{"formula": "gaseous W(O)Et4⁺", "case": "doublet, rearranged, cation of: tetraethyloxotungsten", "xc": "ωB97X-D3(BJ)", "W-O distance [Å]": 1.662, "shortest W-C distance [Å]": 2.096}